Formula, Space group, System, Method, Remark, Result
Sn4Ge11Si, P3m1, "neutral Ge vacancy (site 9 of 11), 48-atom cell", DFT (r2SCAN), doubtful: a label or description may not fit the structure that was computed, mean radial displacement of the defect's first coordination shell (positive outward) -0.582 Å
FeCo3Al2, P4/mmm, "neutral missing Co atom (14-fold site), 24-atom simulation cell", DFT (r2SCAN), doubtful, mean radial displacement of the defect's first coordination shell (positive outward) -0.025 Å; largest displacement of a host atom 0.052 Å